Relaxed structures from a DFT study of these cases:
- an O vacancy with added H near the interface of amorphous Al2O3 on amorphous SiO2
- an O vacancy near the interface of amorphous Al2O3 on amorphous SiO2

They can include metastable forms and reference structures, such as a clean host or a free molecule. Learned potentials proposed many of the starting structures, and made any amorphous part.

A periodic cell (Al52HO147Si35, net moment 1 μB), relaxed in r2SCAN:
235
Lattice="11 0 0 0 11 0 0 0 24.3453" pbc="T T T"
Al 2.422 8.454 0.032
Al 5.408 1.034 0.102
Al 2.508 2.909 0.139
O 2.923 6.366 0.211
Si 7.144 7.415 0.277
O 1.04 1.972 0.37
Si 8.911 5.151 0.439
O 4.221 8.754 0.356
O 4.078 2.136 0.488
Al 6.02 4.81 0.615
O 2.397 10.346 0.571
Al 0.876 0.237 0.759
Al 10.518 2.814 0.884
O 9.461 1.528 1.239
O 7.672 4.354 1.185
O 6.079 6.548 1.209
Al 9.888 7.763 1.215
O 8.127 8.313 1.26
Al 3.856 10.093 1.579
O 5.208 0.232 1.733
O 9.575 6.048 1.66
O 1.939 8.057 1.695
O 2.652 3.651 1.784
Al 2.422 6.372 1.941
O 5.458 4.044 2.072
Al 4.185 2.901 2.175
O 10.923 3.559 2.434
O 0.645 10.886 2.522
Al 8.543 1.278 2.64
O 10.592 8.506 2.584
Al 7.483 9.088 2.849
O 1.202 5.565 2.892
Al 5.455 6.801 2.949
Al 1.317 9.222 2.885
O 7.537 10.835 2.858
Al 7.151 4.11 3.035
Al 10.316 5.159 3.028
O 5.874 8.476 2.999
O 7.108 2.269 3.166
Al 1.541 3.736 3.186
O 3.707 6.469 3.209
O 3.108 9.992 3.157
Al 5.96 0.865 3.292
O 4.385 1.968 3.656
O 8.77 4.409 3.725
O 6.326 5.563 3.916
Al 0.342 0.854 3.965
O 9.643 1.389 4.032
O 1.57 2.086 4.016
O 8.494 8.355 4.072
Al 10.296 7.953 4.311
O 2.774 4.119 4.448
O 10.271 6.222 4.427
O 1.041 8.56 4.515
Al 3.867 10.381 4.697
Al 3.064 5.796 4.821
O 5.579 10.939 4.794
Al 3.112 2.381 5.032
Al 9.409 2.36 5.494
Al 9.233 5.09 5.451
O 3.588 8.812 5.456
O 0.266 10.876 5.488
O 2.97 0.581 5.634
O 10.654 3.577 5.596
Al 6.244 5.851 5.744
Al 7.914 8.088 5.738
O 4.42 5.762 5.893
O 7.998 6.282 5.93
O 6.154 7.695 6.005
Al 1.947 8.396 5.997
O 8.203 3.498 6.051
O 2.018 6.635 6.15
O 7.964 9.914 6.14
O 9.943 8.363 6.168
Al 9.703 10.37 6.431
Al 6.488 10.864 6.363
Al 1.59 0.19 6.677
O 3.483 2.978 6.728
Al 4.72 8.364 6.697
O 9.473 1.165 6.76
O 6.048 4.478 7.007
O 10.213 5.591 6.981
O 6.725 1.363 7.261
Al 7.083 3.137 7.312
Al 10.87 4.012 7.293
O 5.431 9.877 7.306
Al 4.329 4.506 7.357
O 1.812 9.567 7.377
Al 10.175 7.208 7.571
O 1.13 1.542 7.683
O 1.501 4.298 7.77
Al 1.948 5.997 7.88
O 3.928 8.285 8.236
O 10.027 10.316 8.173
Al 2.429 2.823 8.301
Al 10.35 1.224 8.415
O 3.607 5.794 8.382
O 10.046 3.042 8.532
O 0.693 7.126 8.526
O 8.856 7.863 8.571
O 8.371 5.172 8.823
Al 5.63 9.118 9.012
Al 2.815 9.409 9.046
Al 6.966 0.999 9.097
O 7.122 2.972 9.127
O 4.09 3.557 9.091
O 7.132 10.179 9.097
Al 8.791 9.533 9.175
Al 7.823 6.654 9.373
O 2.608 0.17 9.542
O 6.301 7.552 9.507
Al 8.77 3.704 9.607
O 8.665 1.163 9.753
O 5.368 1.315 9.788
O 1.8 2.753 9.993
O 10.996 0.705 10.156
Al 5.565 3.25 10.155
Al 3.77 5.309 10.165
O 1.843 5.499 10.244
O 4.487 9.666 10.215
Al 0.888 7.018 10.35
O 2.073 8.425 10.432
Al 4.148 0.326 10.494
O 5.574 5.085 10.501
Al 1.58 1.191 10.773
O 9.232 9.833 10.819
Si 9.563 0.382 10.91
O 7.869 6.603 11.147
O 4.097 6.902 11.138
O 10.38 7.266 11.1
O 9.308 3.807 11.23
Al 5.954 6.773 11.211
Al 1.581 3.948 11.301
Si 3.049 7.982 11.745
O 5.905 2.709 11.772
O 3.333 4.115 11.82
O 3.076 0.778 11.873
Si 9.145 7.036 12.104
O 0.869 2.119 12.228
O 9.505 0.987 12.381
O 0.796 4.809 12.58
O 1.912 7.162 12.575
H 3.564 9.071 12.553
O 6.078 7.78 12.666
Si 9.121 4.263 12.771
O 9.464 5.799 13.072
O 8.655 8.22 13.084
Si 10.592 1.875 13.227
Si 6.371 3.174 13.224
O 7.58 4.198 13.225
Si 6.261 0.362 13.357
Si 3.624 3.977 13.446
Si 3.269 0.939 13.522
Si 1.486 5.885 13.53
O 9.931 3.242 13.723
Si 7.147 8.433 13.676
O 4.693 0.267 13.81
O 3.116 2.495 13.907
O 5.163 4.041 13.891
O 7.003 10.048 13.907
O 6.779 1.78 13.993
O 2.814 5.179 14.178
O 2.221 0.067 14.375
O 10.868 1.028 14.565
O 0.547 6.504 14.665
O 7.016 7.795 15.163
Si 1.06 0.432 15.453
Si 10.932 6.539 16.14
O 0.604 10.136 16.267
O 9.774 5.433 16.395
O 1.574 1.51 16.519
O 10.262 7.981 16.467
Si 6.857 7.905 16.758
O 1.156 6.296 17.154
O 5.37 7.417 17.19
O 7.146 9.473 17.202
Si 10.727 9.275 17.31
O 8.143 1.254 17.509
O 7.755 6.764 17.475
O 1.712 3.786 17.634
Si 8.807 5.571 17.699
Si 1.79 2.219 17.934
O 8.145 4.078 17.91
O 3.14 8.335 17.936
O 9.507 10.104 17.94
Si 7.997 10.653 17.971
Si 1.865 5.287 18.177
O 3.428 5.727 18.214
Si 4.212 7.158 18.255
O 3.256 1.863 18.537
Si 7.989 2.57 18.509
O 0.614 8.829 18.583
O 9.72 6.14 18.926
Si 2.141 8.944 19.043
O 0.718 1.704 19.067
O 6.513 2.322 19.166
O 2.517 10.476 19.267
O 7.305 10.803 19.447
O 1.103 5.328 19.618
Si 3.307 0.786 19.747
O 9.055 2.468 19.75
O 4.737 7.278 19.808
O 4.817 0.421 20.066
Si 6.329 0.962 20.05
Si 10.659 5.806 20.208
O 2.362 8.088 20.395
Si 0.818 1.451 20.689
O 2.425 1.365 21.006
O 9.716 4.753 20.986
Si 9.58 3.18 21.12
Si 3.719 7.511 21.056
O 0.06 0.155 21.276
O 10.987 6.865 21.356
O 0.085 2.668 21.45
O 6.627 1.301 21.577
O 3.44 6.189 21.929
O 4.359 8.625 22.044
O 9.963 9.024 22.093
O 8.552 2.881 22.329
Si 10.159 10.563 22.506
Si 0.026 7.896 22.585
O 8.73 0.293 22.665
Si 7.724 1.548 22.722
O 1.536 8.37 22.926
O 2.505 4.092 23.27
Si 3.464 5.374 23.321
Si 5.097 9.164 23.343
O 5.174 10.736 23.361
O 6.501 8.371 23.532
O 4.988 4.902 23.627
O 8.008 6.222 23.908
O 10.486 7.375 24.022
O 10.843 10.543 23.956
O 6.908 1.789 24.097
O 9.996 4.154 24.232

A periodic cell (Al52HO147Si35, charge +1), relaxed in r2SCAN:
235
Lattice="11 0 0 0 11 0 0 0 24.3453" pbc="T T T"
Al 2.428 8.448 0.025
Al 5.419 1.042 0.097
Al 2.512 2.907 0.144
O 2.941 6.36 0.204
Si 7.141 7.399 0.275
O 1.043 1.973 0.376
Si 8.921 5.144 0.442
O 4.226 8.76 0.364
O 4.076 2.125 0.494
Al 6.04 4.788 0.622
O 2.392 10.341 0.568
Al 0.874 0.237 0.757
Al 10.521 2.812 0.887
O 9.461 1.531 1.249
O 7.692 4.349 1.207
O 6.078 6.533 1.209
Al 9.881 7.772 1.201
O 8.117 8.301 1.262
Al 3.856 10.105 1.569
O 5.217 0.236 1.732
O 9.603 6.048 1.65
O 1.93 8.041 1.683
O 2.662 3.651 1.791
Al 2.43 6.361 1.931
O 5.474 4.023 2.082
Al 4.192 2.89 2.179
O 10.932 3.566 2.434
O 0.645 10.88 2.52
Al 8.548 1.27 2.648
O 10.585 8.508 2.576
Al 7.481 9.081 2.845
O 1.225 5.564 2.923
Al 5.462 6.79 2.942
Al 1.316 9.214 2.867
O 7.541 10.829 2.863
Al 7.165 4.101 3.042
Al 10.328 5.163 3.032
O 5.877 8.465 3.014
O 3.108 9.987 3.148
O 7.119 2.261 3.186
Al 1.546 3.725 3.19
O 3.716 6.458 3.197
Al 5.967 0.859 3.293
O 4.385 1.957 3.664
O 8.784 4.403 3.74
O 6.343 5.56 3.915
Al 0.342 0.843 3.962
O 9.647 1.38 4.041
O 1.57 2.073 4.021
O 8.493 8.355 4.077
Al 10.293 7.956 4.298
O 10.273 6.226 4.435
O 2.772 4.098 4.464
O 1.038 8.56 4.502
Al 3.865 10.379 4.684
Al 3.054 5.786 4.788
O 5.579 10.928 4.794
Al 3.11 2.367 5.034
Al 9.414 2.357 5.497
Al 9.237 5.089 5.454
O 3.583 8.812 5.454
O 0.269 10.873 5.496
O 2.976 0.574 5.642
O 10.664 3.567 5.616
Al 6.245 5.842 5.735
Al 7.903 8.082 5.732
O 4.42 5.723 5.857
O 7.999 6.28 5.943
O 6.145 7.683 6.018
Al 1.941 8.39 5.977
O 8.211 3.494 6.069
O 2.025 6.628 6.143
O 9.953 8.371 6.165
O 7.958 9.901 6.159
Al 9.703 10.36 6.428
Al 6.481 10.856 6.357
Al 1.592 0.19 6.674
Al 4.714 8.371 6.692
O 9.471 1.154 6.764
O 3.468 2.96 6.758
O 6.05 4.472 7.016
O 10.216 5.588 6.993
O 6.711 1.355 7.266
Al 7.085 3.133 7.322
Al 10.859 4.006 7.309
Al 4.325 4.489 7.297
O 5.42 9.879 7.314
O 1.817 9.559 7.373
Al 10.187 7.214 7.55
O 1.14 1.526 7.715
O 1.486 4.291 7.823
Al 1.96 5.991 7.864
O 3.935 8.272 8.245
O 10.026 10.306 8.178
Al 2.412 2.814 8.34
O 3.635 5.774 8.337
Al 10.352 1.206 8.411
O 10.044 3.016 8.542
O 0.709 7.138 8.509
O 8.873 7.841 8.576
O 8.385 5.131 8.852
Al 5.625 9.092 9.008
Al 2.792 9.395 9.015
Al 6.95 0.977 9.078
O 7.101 2.953 9.143
O 7.122 10.157 9.102
O 4.068 3.546 9.157
Al 8.784 9.515 9.163
Al 7.847 6.626 9.365
O 6.317 7.524 9.501
O 2.564 0.143 9.563
Al 8.768 3.652 9.624
O 8.623 1.149 9.765
O 5.372 1.293 9.837
O 1.755 2.732 10.08
Al 3.848 5.315 10.097
O 10.949 0.716 10.169
Al 5.57 3.204 10.203
O 1.895 5.554 10.197
O 4.5 9.657 10.228
Al 0.892 7.05 10.32
O 2.08 8.433 10.425
Al 4.109 0.306 10.454
O 5.616 5.046 10.536
Al 1.533 1.143 10.832
O 9.213 9.806 10.815
Si 9.518 0.363 10.911
O 4.125 6.895 11.101
O 10.395 7.234 11.105
O 9.323 3.73 11.246
Al 1.68 4.082 11.204
O 7.88 6.576 11.153
Al 5.977 6.761 11.186
Si 3.061 7.956 11.717
O 5.972 2.608 11.842
O 3.386 4.142 11.807
O 3.128 0.772 11.875
Si 9.166 6.977 12.104
O 9.366 0.943 12.394
O 0.883 1.696 12.425
O 1.912 7.112 12.517
O 0.844 4.721 12.564
O 6.077 7.807 12.62
H 3.559 9.024 12.563
Si 9.205 4.173 12.789
O 9.508 5.729 13.054
O 8.667 8.163 13.099
Si 10.525 1.668 13.3
Si 6.389 3.211 13.254
O 7.668 4.119 13.297
Si 3.644 4.019 13.431
Si 3.159 0.982 13.507
Si 1.482 5.861 13.505
Si 7.154 8.427 13.617
O 10.008 3.129 13.73
O 7.029 10.121 13.686
O 4.631 0.259 13.819
Si 6.181 0.405 13.885
O 3.179 2.53 13.905
O 5.194 4.114 13.863
O 6.735 1.838 14.186
O 2.826 5.202 14.17
O 2.19 0.12 14.441
O 10.685 0.779 14.639
O 0.534 6.497 14.618
O 6.931 7.957 15.134
Si 0.988 0.417 15.514
Si 10.948 6.559 16.113
O 1.382 1.651 16.45
O 9.773 5.471 16.364
O 10.309 8.018 16.439
O 0.739 10.139 16.433
Si 6.837 7.989 16.748
O 1.185 6.298 17.099
O 5.358 7.518 17.196
O 7.153 9.564 17.153
O 7.751 6.821 17.379
Si 10.757 9.261 17.37
O 8.159 1.296 17.485
O 1.802 3.816 17.667
Si 8.795 5.622 17.661
Si 1.745 2.239 17.898
O 8.129 4.13 17.877
O 9.521 10.115 17.939
O 3.134 8.415 17.982
Si 8.025 10.705 17.976
Si 1.88 5.33 18.175
O 3.433 5.804 18.227
Si 4.212 7.236 18.279
O 3.204 1.721 18.392
Si 7.984 2.62 18.488
O 0.583 8.766 18.663
O 9.691 6.219 18.882
O 0.688 1.749 19.049
O 6.502 2.352 19.124
Si 2.111 8.931 19.122
O 2.441 10.455 19.441
O 7.311 10.845 19.433
O 1.061 5.38 19.58
Si 3.279 0.792 19.721
O 9.042 2.513 19.726
O 4.772 7.328 19.817
O 4.804 0.453 20.011
Si 6.314 1 20.026
Si 10.622 5.867 20.175
O 2.364 8.008 20.418
Si 0.826 1.545 20.679
O 2.445 1.51 20.94
O 9.654 4.815 20.925
Si 9.557 3.244 21.093
Si 3.747 7.498 21.075
O 0.106 0.252 21.315
O 10.955 6.903 21.337
O 0.075 2.769 21.412
O 6.61 1.338 21.551
O 3.503 6.163 21.93
O 9.994 9.092 22.041
O 4.341 8.635 22.062
O 8.529 2.933 22.297
Si 10.172 10.62 22.5
O 8.739 0.351 22.634
Si 0.012 7.937 22.565
Si 7.715 1.592 22.694
O 1.529 8.367 22.929
O 2.509 4.087 23.273
Si 3.487 5.355 23.327
Si 5.105 9.163 23.351
O 5.203 10.734 23.364
O 6.499 8.35 23.525
O 5 4.863 23.643
O 8.003 6.201 23.912
O 10.435 7.419 23.988
O 10.823 10.559 23.963
O 6.903 1.823 24.074
O 10.001 4.146 24.226

A periodic cell (Al52HO147Si35, charge +3), relaxed in r2SCAN:
235
Lattice="11 0 0 0 11 0 0 0 24.3453" pbc="T T T"
Al 2.403 8.401 0.021
Al 5.382 1.029 0.119
Al 2.53 2.928 0.118
O 2.906 6.363 0.184
Si 7.141 7.44 0.206
O 4.2 8.746 0.335
O 1.073 1.978 0.354
Si 8.936 5.195 0.4
O 4.11 2.195 0.504
Al 6.04 4.839 0.57
O 2.343 10.301 0.584
Al 0.843 0.239 0.718
Al 10.551 2.846 0.817
O 7.694 4.371 1.137
O 9.508 1.552 1.176
O 6.109 6.567 1.176
Al 9.865 7.797 1.174
O 8.107 8.347 1.199
Al 3.815 10.06 1.558
O 5.138 0.212 1.726
O 9.552 6.084 1.656
O 1.896 8 1.69
O 2.678 3.753 1.751
Al 2.427 6.324 1.91
O 5.48 4.155 2.091
Al 4.212 2.987 2.158
O 10.954 3.586 2.39
Al 8.526 1.276 2.526
O 10.528 8.563 2.548
O 0.613 10.893 2.485
Al 7.426 9.115 2.763
Al 1.27 9.229 2.81
O 7.505 10.855 2.757
Al 5.493 6.783 2.902
Al 7.175 4.112 2.968
Al 10.367 5.193 2.966
O 1.249 5.572 2.998
O 5.84 8.469 2.993
O 7.116 2.287 3.099
O 3.069 9.911 3.148
Al 5.947 0.881 3.219
Al 1.559 3.704 3.161
O 3.748 6.439 3.163
O 4.439 2.024 3.624
O 8.803 4.387 3.69
Al 0.329 0.908 3.885
O 1.682 2.012 3.863
O 9.598 1.351 3.957
O 6.426 5.631 3.982
O 8.397 8.406 4.042
O 10.165 6.307 4.32
Al 10.202 8.039 4.253
O 2.79 4.075 4.444
O 0.963 8.616 4.473
Al 3.871 10.332 4.63
Al 3.063 5.767 4.703
O 5.557 10.871 4.663
Al 3.159 2.349 4.953
Al 9.114 5.215 5.291
Al 9.416 2.36 5.384
O 10.936 3.193 5.476
O 0.251 10.942 5.459
O 3.016 0.565 5.604
O 3.56 8.848 5.585
Al 7.857 8.273 5.717
Al 6.223 5.946 5.778
O 4.394 5.718 5.858
Al 1.873 8.38 5.898
O 2.009 6.63 6.031
O 8.401 3.665 6.057
O 8.076 6.453 6.125
O 6.109 7.731 6.133
O 9.835 8.4 6.141
O 7.962 10.065 6.095
Al 6.495 0.071 6.186
Al 9.696 10.433 6.395
Al 1.606 0.182 6.561
O 6.515 1.687 6.675
O 3.45 2.99 6.726
O 10.301 5.447 6.682
O 9.447 1.231 6.75
Al 4.732 8.547 6.827
Al 10.921 3.891 7.034
Al 7.152 3.172 7.148
O 6.107 4.603 7.086
Al 4.324 4.521 7.234
O 5.615 9.997 7.223
O 1.71 9.535 7.341
Al 9.709 6.936 7.386
Al 1.777 5.965 7.652
O 1.27 1.421 7.769
O 1.442 4.266 7.791
Al 2.414 2.818 8.242
O 10.129 10.462 8.165
Al 10.479 1.279 8.306
O 0.415 6.994 8.293
O 10.137 3.063 8.418
O 3.404 5.788 8.394
O 8.807 8.08 8.534
O 4.022 8.754 8.53
O 8.751 5.647 8.855
Al 5.722 9.604 8.932
O 7.44 3.242 8.971
O 4.284 3.59 9.02
Al 2.452 9.403 8.976
Al 8.958 9.688 9.197
Al 9.046 4.006 9.406
Al 7.786 6.977 9.417
O 7.331 10.315 9.354
O 5.13 0.227 9.559
O 6.221 7.884 9.594
Al 5.914 3.591 9.77
O 1.868 2.804 9.999
Al 0.345 7.082 10.003
O 2.513 10.87 9.996
Al 3.836 5.131 10.05
O 10.821 0.988 10.197
O 1.763 8.277 10.28
O 5.642 5.228 10.389
Al 6.711 0.617 10.455
O 1.617 5.85 10.539
Al 1.5 1.27 10.845
O 9.536 9.817 10.822
Al 4.065 0.224 10.897
O 9.966 4.133 10.945
O 8.287 1.163 10.98
O 3.988 6.873 11.031
O 5.872 2.345 11.054
Al 5.822 6.909 11.093
Si 9.657 0.351 11.238
O 7.665 6.751 11.192
O 10.176 7.268 11.187
Si 2.434 7.143 11.29
Al 1.344 3.962 11.408
O 3.236 4.231 11.658
O 5.624 10.85 11.872
O 7.637 3.895 12.048
O 3.02 0.93 12.087
Si 8.961 7.023 12.182
O 0.889 2.331 12.255
Si 9.2 4.228 12.395
Si 6.431 2.958 12.516
O 10.181 0.546 12.753
O 0.886 4.855 12.848
O 2.017 7.284 12.809
O 5.89 7.699 12.896
O 9.192 5.697 13.055
O 5.33 3.934 13.192
O 8.487 8.213 13.16
Si 3.714 4.053 13.252
Si 5.977 0.24 13.447
O 6.757 1.663 13.425
Si 10.731 1.942 13.39
O 9.636 3.106 13.424
H 5.108 7.475 13.427
Si 3.166 1.101 13.737
Si 1.64 5.941 13.741
Si 7.112 8.449 13.946
O 3.156 2.7 13.951
O 6.83 10.029 14.037
O 3.15 5.33 14.075
O 4.568 0.432 14.179
O 2.029 0.225 14.426
O 0.103 1.75 14.925
O 0.732 6.471 14.912
O 6.966 7.748 15.341
Si 1.022 0.634 15.66
O 0.172 10.406 16.196
Si 10.982 6.54 16.348
O 9.787 5.455 16.475
O 10.342 8.014 16.524
O 1.918 1.305 16.784
Si 6.834 7.827 16.994
O 5.375 7.205 17.261
Si 10.659 9.373 17.346
O 1.121 6.257 17.428
O 7.045 9.406 17.388
O 8.129 1.169 17.649
O 7.813 6.725 17.62
O 1.66 3.692 17.695
Si 8.839 5.487 17.812
O 3.141 8.185 17.863
O 8.177 3.994 17.953
Si 1.868 2.166 18.149
O 9.397 9.957 18.132
Si 7.926 10.594 18.174
O 3.414 5.585 18.336
Si 4.181 7.023 18.318
Si 1.847 5.157 18.351
O 0.735 9.082 18.484
Si 7.993 2.516 18.631
O 3.275 1.998 18.926
O 9.758 5.989 19.045
Si 2.252 8.972 18.956
O 0.723 1.541 19.132
O 2.849 10.443 19.105
O 6.502 2.304 19.253
O 7.25 10.791 19.638
O 1.103 5.109 19.789
O 4.714 7.267 19.838
Si 3.342 0.723 19.934
O 9.043 2.437 19.884
Si 6.329 1.01 20.235
O 2.343 8.127 20.333
O 4.834 0.472 20.382
Si 10.671 5.66 20.351
Si 0.745 1.296 20.761
Si 3.671 7.546 21.06
O 2.297 0.989 21.162
O 9.698 4.67 21.178
O 10.758 0.143 21.285
Si 9.648 3.083 21.261
O 0.04 6.795 21.394
O 0.196 2.637 21.461
O 6.688 1.479 21.71
O 3.395 6.22 21.919
O 4.302 8.677 22.022
O 9.913 8.909 22.129
O 8.803 2.64 22.561
Si 0.046 7.847 22.598
Si 10.008 10.451 22.558
O 8.524 0.036 22.822
Si 7.762 1.453 22.899
O 1.542 8.375 22.898
O 2.515 4.086 23.231
Si 3.457 5.379 23.288
Si 5.064 9.185 23.317
O 5.155 10.756 23.355
O 6.463 8.372 23.471
O 4.985 4.925 23.604
O 8.024 6.249 23.861
O 10.55 7.316 24.048
O 10.793 10.503 23.955
O 10.062 4.232 24.224
O 6.931 1.739 24.259

A periodic cell (Al52HO147Si35, charge +3), relaxed in r2SCAN:
235
Lattice="11 0 0 0 11 0 0 0 24.3453" pbc="T T T"
Al 5.433 1.048 0.105
Al 2.564 2.925 0.12
O 2.991 6.366 0.166
Si 7.179 7.446 0.271
O 1.098 1.995 0.37
Si 8.971 5.171 0.433
O 4.264 8.773 0.392
O 4.107 2.138 0.534
Al 6.125 4.875 0.596
O 2.358 10.316 0.577
Al 0.86 0.258 0.723
Al 10.581 2.85 0.854
Al 9.975 7.757 1.114
O 9.554 1.551 1.242
O 7.747 4.37 1.215
O 8.2 8.327 1.231
O 6.142 6.636 1.299
Al 3.836 10.162 1.513
O 2.004 7.994 1.649
O 5.247 0.203 1.72
O 9.64 6.07 1.662
O 2.711 3.76 1.75
Al 2.531 6.336 1.917
O 5.522 4.095 2.041
Al 4.233 2.971 2.17
O 10.998 3.635 2.401
O 10.673 8.525 2.453
O 0.692 10.904 2.493
Al 8.585 1.272 2.597
Al 1.406 9.246 2.736
Al 7.754 9.099 2.819
O 7.583 10.821 2.806
Al 7.18 4.067 3.019
Al 10.372 5.184 3.035
O 1.347 5.616 3.044
Al 5.58 6.712 3.043
O 3.216 9.95 3.14
O 7.153 2.246 3.16
Al 1.603 3.74 3.167
O 3.816 6.51 3.203
Al 5.972 0.86 3.25
O 4.447 2.01 3.64
O 6.389 8.206 3.588
O 8.804 4.421 3.717
Al 0.388 0.871 3.912
O 1.638 2.077 3.95
O 9.677 1.377 4.008
O 6.301 5.408 4.028
O 8.775 8.498 4.098
Al 10.456 7.975 4.204
O 1.164 8.563 4.33
O 2.831 4.097 4.434
O 10.281 6.25 4.437
Al 2.977 5.822 4.714
Al 3.873 10.341 4.726
O 5.606 10.898 4.73
Al 3.148 2.389 4.996
Al 7.444 8.122 5.284
Al 9.098 5.183 5.364
Al 9.447 2.358 5.46
O 0.368 10.903 5.457
O 3.042 0.627 5.635
O 10.783 3.455 5.594
O 3.432 8.882 5.66
Al 6.116 5.829 5.812
O 7.896 6.433 5.808
O 4.29 5.65 5.891
O 8.241 3.543 6.04
Al 1.646 8.48 5.987
O 8.004 9.808 6.025
O 1.934 6.686 6.086
O 5.913 7.611 6.217
O 10.514 8.457 6.164
Al 6.588 10.863 6.25
Al 9.781 10.315 6.334
Al 1.649 0.261 6.643
O 9.478 1.114 6.713
O 3.366 3.002 6.787
O 10.037 5.526 6.939
Al 4.579 8.492 6.91
O 6 4.472 7.098
O 6.772 1.373 7.176
Al 7.079 3.125 7.24
Al 10.828 4.006 7.226
O 5.466 9.969 7.191
Al 4.237 4.513 7.303
Al 10.129 7.19 7.337
O 1.796 9.672 7.476
Al 1.898 6.03 7.721
O 1.193 1.509 7.791
O 1.392 4.363 7.927
O 10.191 10.323 8.104
Al 10.392 1.192 8.364
Al 2.343 2.859 8.365
O 10.007 3.006 8.44
O 3.502 5.864 8.408
O 0.608 7.087 8.386
O 8.989 7.788 8.552
O 4.06 8.753 8.666
O 7.465 10.171 8.711
Al 5.786 9.545 8.928
Al 7.111 0.913 8.976
O 8.169 5.149 8.981
Al 8.995 9.48 9.045
O 7.073 2.867 9.115
O 4.076 3.614 9.106
Al 2.589 9.604 9.089
Al 7.79 6.758 9.346
O 6.335 7.854 9.534
O 5.54 0.274 9.611
Al 8.836 3.68 9.576
O 8.754 1.17 9.796
O 2.889 0.128 9.946
Al 5.646 3.57 9.965
O 1.775 2.793 10.127
Al 0.52 7.221 10.108
O 0.125 0.647 10.204
Al 3.671 5.29 10.17
O 1.809 8.554 10.434
O 5.487 5.247 10.503
O 1.91 6.106 10.526
O 9.329 9.75 10.717
Si 9.669 0.297 10.892
Al 1.68 1.173 10.923
Al 4.467 0.604 10.973
O 9.788 3.908 11.038
Al 5.895 6.981 11.099
O 4.104 7.136 11.135
O 7.718 6.722 11.158
O 10.259 7.172 11.211
O 5.396 2.375 11.283
Si 2.573 7.411 11.392
Al 1.353 3.735 11.621
O 3.176 4.233 11.8
O 7.479 3.73 12.069
O 5.366 10.57 12.122
O 3.093 0.991 12.152
Si 8.991 6.985 12.171
O 9.565 0.783 12.405
O 0.775 2.146 12.367
H 5.566 8.947 12.433
Si 9.037 4.14 12.464
Si 6.215 2.913 12.647
O 0.799 4.934 12.727
O 6.027 8.084 12.667
O 1.998 7.374 12.861
O 9.062 5.635 13.043
O 8.601 8.195 13.167
Si 10.443 1.806 13.319
O 6.702 1.588 13.4
O 5.249 3.947 13.439
Si 3.626 4.087 13.411
Si 5.902 0.176 13.54
O 9.593 3.142 13.579
Si 1.527 6 13.688
Si 3.158 1.124 13.812
Si 7.188 8.509 13.882
O 3.023 2.726 14.053
O 6.9 10.074 14.144
O 2.961 5.344 14.182
O 4.568 0.559 14.368
O 2.018 0.216 14.454
O 10.689 1.154 14.745
O 0.492 6.529 14.76
O 6.984 7.703 15.225
Si 0.889 0.486 15.604
Si 10.87 6.534 16.252
O 0.424 10.149 16.314
O 9.722 5.406 16.417
O 10.173 7.963 16.56
O 1.491 1.506 16.654
Si 6.826 7.852 16.86
O 1.118 6.301 17.223
O 5.317 7.399 17.177
O 7.136 9.419 17.248
Si 10.649 9.252 17.417
O 7.697 6.685 17.538
O 8.111 1.194 17.594
O 1.738 3.806 17.625
Si 8.763 5.492 17.74
O 8.106 4.006 17.924
Si 1.766 2.263 18.04
O 3.131 8.385 17.957
O 9.447 10.043 18.112
Si 7.944 10.606 18.084
Si 1.857 5.287 18.229
O 3.404 5.763 18.266
Si 4.181 7.192 18.283
O 3.228 1.891 18.631
Si 7.952 2.524 18.586
O 0.607 8.806 18.623
O 9.704 6.059 18.935
Si 2.13 8.972 19.08
O 0.681 1.802 19.171
O 6.471 2.283 19.227
O 2.45 10.516 19.306
O 7.215 10.754 19.531
O 1.09 5.26 19.659
Si 3.261 0.8 19.831
O 9.015 2.472 19.83
O 4.768 7.339 19.807
Si 6.268 0.943 20.134
O 4.758 0.404 20.164
Si 10.651 5.772 20.221
O 2.383 8.104 20.418
Si 0.783 1.467 20.776
O 2.387 1.373 21.096
O 9.724 4.761 21.063
Si 3.746 7.525 21.056
Si 9.545 3.191 21.197
O 0.048 0.128 21.29
O 10.994 6.919 21.264
O 0.021 2.635 21.584
O 6.584 1.313 21.653
O 3.488 6.175 21.887
O 4.346 8.611 22.101
O 9.921 9.011 22.125
O 8.492 2.931 22.393
Si 0.014 7.881 22.538
Si 10.133 10.553 22.512
O 8.725 0.319 22.664
Si 7.716 1.565 22.762
O 1.507 8.353 22.942
O 2.615 4.076 23.232
Si 3.551 5.371 23.277
Si 5.115 9.187 23.359
O 5.14 10.759 23.374
O 6.533 8.412 23.547
O 5.085 4.971 23.621
O 7.967 6.193 23.933
O 10.45 7.239 23.924
O 10.804 10.526 23.973
O 6.951 1.774 24.175
O 10.051 4.182 24.212
Al 2.485 8.359 24.332
